Computed values

Task: estimate the vdW-DF-cx result for a neutral Si-on-Co antisite in Hf2ZrCo4Si4 in Immm (33-atom cell, from the pure elements) (remark: doubtful: it includes the strain energy of another functional's geometry).
Answer: E_f 0.59 eV